DFT results

r2SCAN predicts that tetragonal Ga2PtIr [P4/mmm, No. 123] has a mean Bader basin volume (Ir) of 18.2 Å³, a mean Bader basin volume (Pt) of 18.2 Å³ and a mean Bader basin volume (Ga) of 10.4 Å³.

r2SCAN gives tetragonal Co4Nb4Si7 [I4/mmm, No. 139] a mean Bader basin volume (Nb) of 13.8 Å³, a mean Bader basin volume (Co) of 11.7 Å³ and a mean Bader basin volume (Si) of 13.0 Å³.